First-principles data

Compound	Functional	ρ_calc [g/cc]	Signed distance to the hull of all other phases (positive above) [meV per atom]	Cohesive energy Ec [eV per atom]	experimental value
tetragonal InTe	r2SCAN	6.04	93	2.72	density = 6.29 g/cm³ (298 K)